Computed values

## the aqueous oxidation of the Si-H bond of Si(AsH2)(SiH3)(OH)-H (a cluster model of silicon with arsenic) by H2O2, 3 further explicit waters, etchant at 1 mol/L, an alternative to the lowest path found, one-step oxidation
PBE0-D3(BJ)/SMD//B3LYP-D4 results
remark: this method missed its lab check
Gibbs free energy of activation ΔG‡ at 25 °C for the greatest climb from the reactants or any previously reached minimum: 126.0 kJ mol⁻¹

## breaking of the Si-Si dimer bond of Si(OH)-Si by HF2⁻ in aqueous solution (silicon modeled as a nine-atom Si(100) cage, terminated with H), 3 added explicit waters, c(etchant) = 1 mol/L, along the associative path
r2SCAN-D4/SMD//B3LYP-D4 results
remark: this method missed its lab check
Gibbs free energy of activation ΔG‡ at 25 °C for the greatest climb from the reactants or any previously reached minimum: 42.5 kJ mol⁻¹
decadic logarithm of the Eyring–Polanyi rate per bond in s⁻¹ at 25 °C with etchant at 1 mol dm⁻³: 5.3

## reaction of HF with Si(OH)3–OSiH3 (model compound for SiO2) that cleaves the Si–O linkage in aqueous solution, 1 further explicit water, etchant at 1 mol/L, associative path
PBE0-D3(BJ)/SMD//B3LYP-D4 results
remark: this method missed its lab check
Gibbs free energy of activation ΔG‡ at 25 °C for the greatest climb from the reactants or any previously reached minimum: 76.4 kJ mol⁻¹
decadic logarithm of the Eyring–Polanyi rate per bond in s⁻¹ at 25 °C with etchant at 1 mol dm⁻³: -0.6

## aqueous-phase Si–C bond cleavage by H2O in a SiF3-CH3 cluster model of low-k organosilicate glass, in pure water, 2 extra waters treated explicitly, associative pathway other than the most favorable one found
ωB97M-V/C-PCM//B3LYP-D4 results
remark: this method missed its lab check
Gibbs free energy of activation ΔG‡ at 25 °C for the greatest climb from the reactants or any previously reached minimum: 170.7 kJ mol⁻¹

## aqueous cleavage of the Si-O bond of Si(OSiH3)2(CH3)-OSiH3 (a cluster model of a low-k organosilicate) by acetic acid, direct mechanism with no adduct intermediate, 3 additional explicit waters, etchant concentration 1 mol/L
ωB97M-V/C-PCM//B3LYP-D4 results
remark: this method missed its lab check
Gibbs free energy of activation ΔG‡ at 25 °C for the greatest climb from the reactants or any previously reached minimum: 107.6 kJ mol⁻¹
decadic logarithm of the Eyring–Polanyi rate per bond in s⁻¹ at 25 °C with etchant at 1 mol dm⁻³: -6.1

## H3O⁺-assisted cleavage of the Si–N bond of Si(OH)3-NHSiH3 (a Si3N4 model cluster) by HF in water, associative mechanism, 3 additional explicit waters, preformed etchant complex at 1 mol/L
LC-ωPBE-D3(BJ)/SMD//B3LYP-D4 results
remark: this method missed its lab check; ωB97M-V's Si-N barriers are far below those from measured etch rates
Gibbs free energy of activation ΔG‡ at 25 °C for the greatest climb from the reactants or any previously reached minimum: 32.5 kJ mol⁻¹
log₁₀(k_TST/s⁻¹) per bond (25 °C, [preassociated etchant] = 1 M): 7.1

## H3O⁺-assisted cleavage of the Si–N bond of Si(OH)3-NH2 (a Si3N4 model cluster) by HF in water, associative mechanism, 3 additional explicit waters, preformed etchant complex at 1 mol/L
DLPNO-CCSD(T)/CBS//B3LYP-D4 plus ωB97M-V/SMD solvation results
remark: this method missed its lab check; ωB97M-V's Si-N barriers are far below those from measured etch rates
Gibbs free energy of activation ΔG‡ at 25 °C for the greatest climb from the reactants or any previously reached minimum: 24.0 kJ mol⁻¹
log₁₀(k_TST/s⁻¹) per bond (25 °C, [preassociated etchant] = 1 M): 8.6

## the aqueous cleavage of the Si-Ge bond of Si(OH)3-GeH3 (a cluster model of SiGe) by HF, 3 further explicit waters, etchant at 1 mol/L, associative path
LC-ωPBE-D3(BJ)/SMD//B3LYP-D4 results
remark: this method missed its lab check; ωB97M-V's barriers for Ge and SiGe are far above those from measured etch rates
Gibbs free energy of activation ΔG‡ at 25 °C for the greatest climb from the reactants or any previously reached minimum: 73.0 kJ mol⁻¹
decadic logarithm of the Eyring–Polanyi rate per bond in s⁻¹ at 25 °C with etchant at 1 mol dm⁻³: 0.0

## Si–N bond-breaking step in wet etching of silicon nitride by aqueous F⁻ (SiF-NH at one corner of a Si4(NH)6 cage cluster, H at the others), 3 added explicit waters, c(etchant) = 1 mol/L, along the associative path
r2SCAN-D4/SMD//B3LYP-D4 results
remark: this method missed its lab check; ωB97M-V's Si-N barriers are far below those from measured etch rates
Gibbs free energy of activation ΔG‡ at 25 °C for the greatest climb from the reactants or any previously reached minimum: 54.4 kJ mol⁻¹
decadic logarithm of the Eyring–Polanyi rate per bond in s⁻¹ at 25 °C with etchant at 1 mol dm⁻³: 3.3

## solution-phase oxidation by HO2⁻ of the Si–Ge linkage in SiH3–GeH3 (a cluster mimicking SiGe, with water as solvent), 3 extra explicit H2O, [etchant] = 1 M, multistep oxidation pathway
r2SCAN-D4/SMD//B3LYP-D4 results
remark: this method missed its lab check; ωB97M-V's barriers for Ge and SiGe are far above those from measured etch rates
Gibbs free energy of activation ΔG‡ at 25 °C for the greatest climb from the reactants or any previously reached minimum: 33.9 kJ mol⁻¹
decadic logarithm of the Eyring–Polanyi rate per bond in s⁻¹ at 25 °C with etchant at 1 mol dm⁻³: 6.9

## breaking of the Si-O bond in Si(OH)3-OH with HF2⁻ as the aqueous etching species, 3 added explicit waters, c(etchant) = 1 mol/L, along the associative path
ωB97M-V/C-PCM//B3LYP-D4 results
remark: this method missed its lab check
Gibbs free energy of activation ΔG‡ at 25 °C for the greatest climb from the reactants or any previously reached minimum: 52.0 kJ mol⁻¹
decadic logarithm of the Eyring–Polanyi rate per bond in s⁻¹ at 25 °C with etchant at 1 mol dm⁻³: 3.7

## the aqueous cleavage of the Si-O bond of Si(OH)3-OSi(OH)3 (a cluster model of SiO2) by F⁻, 1 further explicit water, etchant at 1 mol/L, associative path
PBE0-D3(BJ)/SMD//B3LYP-D4 results
remark: this method missed its lab check; with so few waters the separated reactants lie too high, so the etchant seems too reactive
Gibbs free energy of activation ΔG‡ at 25 °C for the greatest climb from the reactants or any previously reached minimum: 52.8 kJ mol⁻¹
decadic logarithm of the Eyring–Polanyi rate per bond in s⁻¹ at 25 °C with etchant at 1 mol dm⁻³: 3.6

## aqueous cleavage of the Si-Si bond of Si(OSiH3)(SiH3)2-SiH3 (a cluster model of silicon under its native oxide) by F⁻, 3 added explicit waters, c(etchant) = 1 mol/L, along the associative path
ωB97M-V/C-PCM//B3LYP-D4 results
remark: this method missed its lab check
Gibbs free energy of activation ΔG‡ at 25 °C for the greatest climb from the reactants or any previously reached minimum: 83.5 kJ mol⁻¹
decadic logarithm of the Eyring–Polanyi rate per bond in s⁻¹ at 25 °C with etchant at 1 mol dm⁻³: -1.8

## H3PO4-assisted hydrolysis of the Si–O bond in Si(OH)3-OZr(OH)3 (zirconium silicate cluster model) in aqueous solution, 3 added explicit waters, c(etchant) = 1 mol/L, along the associative path
LC-ωPBE-D3(BJ)/SMD//B3LYP-D4 results
remark: this method missed its lab check; the metal has fewer neighbors than in many solids, so may react far more easily than its film; the metal may hold too few waters; forms with a further bridge, which can be much lower, were left out
Gibbs free energy of activation ΔG‡ at 25 °C for the greatest climb from the reactants or any previously reached minimum: 86.8 kJ mol⁻¹
decadic logarithm of the Eyring–Polanyi rate per bond in s⁻¹ at 25 °C with etchant at 1 mol dm⁻³: -2.4

## reaction of HBr with Ga(OH)2(H2O)–SbH2 (model compound for GaSb) that cleaves the Ga–Sb linkage in aqueous solution, 3 additional explicit water molecules, 1 M preassociated etchant, direct pathway without adduct formation
LC-ωPBE-D3(BJ)/SMD//B3LYP-D4 results
remark: this method missed its lab check; a lower path may exist; the metal has fewer neighbors than in many solids, so may react far more easily than its film; the metal may hold too few waters; ωB97M-V's barriers on metals are below measured ones
Gibbs free energy of activation ΔG‡ at 25 °C for the greatest climb from the reactants or any previously reached minimum: 77.1 kJ mol⁻¹
log₁₀(k_TST/s⁻¹) per bond (25 °C, [preassociated etchant] = 1 M): -0.7

## aqueous reaction of OH⁻ with [B(OH)3-OSiH3]⁻ (a cluster representing borosilicate glass) that breaks the B–O bond, 3 more waters included explicitly, 1 mol dm⁻³ etchant, proceeds dissociatively
PBE0-D3(BJ)/SMD//B3LYP-D4 results
remark: this method missed its lab check; continuum solvation is poor at so high a charge
Gibbs free energy of activation ΔG‡ at 25 °C for the greatest climb from the reactants or any previously reached minimum: 55.7 kJ mol⁻¹
decadic logarithm of the Eyring–Polanyi rate per bond in s⁻¹ at 25 °C with etchant at 1 mol dm⁻³: 3.0

## Si–F cleavage reaction of Si(OH)2F-F with OH⁻ in water, 3 added explicit waters, c(etchant) = 1 mol/L, associative path instead of the lowest path located
DLPNO-CCSD(T)/CBS//B3LYP-D4 plus ωB97M-V/SMD solvation results
remark: this method missed its lab check
Gibbs free energy of activation ΔG‡ at 25 °C for the greatest climb from the reactants or any previously reached minimum: 62.6 kJ mol⁻¹

## the aqueous cleavage of the Si-O bond of SiF3-OSiH3 (a cluster model of SiO2) by NH3, 3 further explicit waters, etchant at 1 mol/L, an alternative to the lowest path found, associative path
LC-ωPBE-D3(BJ)/SMD//B3LYP-D4 results
remark: this method missed its lab check; rough, as a constrained structure stands in for a saddle
Gibbs free energy of activation ΔG‡ at 25 °C for the greatest climb from the reactants or any previously reached minimum: 85.5 kJ mol⁻¹

## wet-etch step in which aqueous NH2OH, reacting through its O, breaks the W-O bond of WO2(OH)-OWO2OH (cluster model for WO3), microsolvated by 3 extra waters, 1 mol/L etchant, metal binds the entering ligand first
r2SCAN-D4/SMD//B3LYP-D4 results
remark: this method missed its lab check; rough, as its top isn't a saddle; B3LYP-D4 and ωB97M-V disagree, so the saddle may be misplaced; the metal has fewer neighbors than in many solids, so may react far more easily than its film; the metal may hold too few waters; ωB97M-V's barriers on metals are below measured ones; forms with a further bridge, which can be much lower, were left out
Gibbs free energy of activation ΔG‡ at 25 °C for the greatest climb from the reactants or any previously reached minimum: 54.8 kJ mol⁻¹
decadic logarithm of the Eyring–Polanyi rate per bond in s⁻¹ at 25 °C with etchant at 1 mol dm⁻³: 3.2

## aqueous-phase Si–H bond breaking induced by the HF2⁻ ion in the Si native-oxide model cluster Si(OSiH3)3–H, 3 added explicit waters, c(etchant) = 1 mol/L, along the associative path
r2SCAN-D4/SMD//B3LYP-D4 results
remark: this method missed its lab check
Gibbs free energy of activation ΔG‡ at 25 °C for the greatest climb from the reactants or any previously reached minimum: 79.5 kJ mol⁻¹
decadic logarithm of the Eyring–Polanyi rate per bond in s⁻¹ at 25 °C with etchant at 1 mol dm⁻³: -1.1

## Ga–As bond cleavage in GaCl2(H2O)-AsH2 (a cluster model of GaAs) by OH⁻ in aqueous solution, explicit solvation by 3 extra waters, 1 molar etchant, hydrolytic mechanism
ωB97M-V/SMD//B3LYP-D4 results
remark: this method missed its lab check; the metal has fewer neighbors than in many solids, so may react far more easily than its film; the metal may hold too few waters; ωB97M-V's barriers on metals are below measured ones
Gibbs free energy of activation ΔG‡ at 25 °C for the greatest climb from the reactants or any previously reached minimum: 107.5 kJ mol⁻¹
decadic logarithm of the Eyring–Polanyi rate per bond in s⁻¹ at 25 °C with etchant at 1 mol dm⁻³: -6.0

## aqueous cleavage of the Si-N bond of Si(OH)2-NH in the ring Si(OH)2NH(SiH2NH) (a cluster model of silicon nitride) by HF with H3O⁺, associative mechanism, 3 additional explicit waters, preformed etchant complex at 1 mol/L
LC-ωPBE-D3(BJ)/SMD//B3LYP-D4 results
remark: this method missed its lab check; ωB97M-V's Si-N barriers are far below those from measured etch rates
ΔG‡(25 °C, largest rise from reactants or any earlier minimum, incl. off-path): 15.3 kJ mol⁻¹
log₁₀(k_TST/s⁻¹) per bond (25 °C, [preassociated etchant] = 1 M): 10.1

## reaction of HF with Si(OH)2F–OSi(OH)3 (model compound for SiO2) that cleaves the Si–O linkage in aqueous solution, 3 added explicit waters, c(etchant) = 1 mol/L, along the associative path
ωB97M-V/SMD//B3LYP-D4 results
remark: this method missed its lab check
Gibbs free energy of activation ΔG‡ at 25 °C for the greatest climb from the reactants or any previously reached minimum: 37.1 kJ mol⁻¹
decadic logarithm of the Eyring–Polanyi rate per bond in s⁻¹ at 25 °C with etchant at 1 mol dm⁻³: 6.3
log10 k_Eyring (second order, per bond, k in L mol⁻¹ s⁻¹, dilute limit, 25 °C): 6.3

## aqueous cleavage of the Si-O bond of Si(OSi(OH)3)(OH)2-OSi(OH)3 (a cluster model of SiO2) by water, in pure water, 3 extra waters treated explicitly, associative pathway other than the most favorable one found
ωB97M-V/SMD//B3LYP-D4 results
remark: this method missed its lab check
Gibbs free energy of activation ΔG‡ at 25 °C for the greatest climb from the reactants or any previously reached minimum: 82.5 kJ mol⁻¹